Computed values

With MACE-MPA-0 (machine-learned potential), we obtain for La6As3P (Cm) a bulk modulus B0 of 34 GPa.
With WC, we obtain for Cs2AuAs (Cmcm) (at 8 GPa) a theoretical Eg (direct) of 0.534 eV.
With HSE, we obtain for Ba2IrZnO6 (Fm-3m) (+2% biaxial strain in the (001) plane) (remark: not the ground state) a total magnetic moment per atom of 0.30 Bohr magnetons per atom.
Calculations on BeZn3S4 (P-43m) (+0.8% uniaxial strain along [001]) with r²SCAN yield a theoretical band gap Eg of 3.37 eV.